Calculated properties

AuTi5N4 (space group P63/mmc)
functional: PBEsol
magnetic moment: 0.00 μB/atom

Mn2Ta3 (space group P4/mmm, tetragonal)
functional: r2SCAN
magnetic moment: 0.00 μB/atom

Cr2VB4 (space group Immm, orthorhombic)
functional: r2SCAN
magnetic moment: 0.00 μB/atom

Zn2Au2Ba (space group P4/nmm, tetragonal)
functional: r²SCAN+rVV10
magnetic moment: 0.00 μB/atom

V2RuGe (space group F-43m)
functional: r2SCAN
magnetic moment: 0.48 μB/atom

SnHf15O32 (space group Im-3m, cubic)
functional: r2SCAN
magnetic moment: 0.00 μB/atom

HfZr5N5 (space group C2/m)
functional: r²SCANh
magnetic moment: 0.00 μB/atom

Sc3Sb2Se (space group Immm, orthorhombic)
functional: r²SCAN+rVV10
magnetic moment: 0.00 μB/atom

InYS3 (space group P2_1/m, monoclinic)
functional: HSEsol
magnetic moment: 0.00 μB/atom

Cr2W (space group I4/mmm, tetragonal)
functional: r2SCAN
magnetic moment: 0.00 μB/atom

La4K5Si4O16F (space group I-4, tetragonal)
functional: r2SCAN
magnetic moment: 0.00 μB/atom

Ta4N5 (space group I4/m, tetragonal)
functional: r²SCAN+rVV10
magnetic moment: 0.00 μB/atom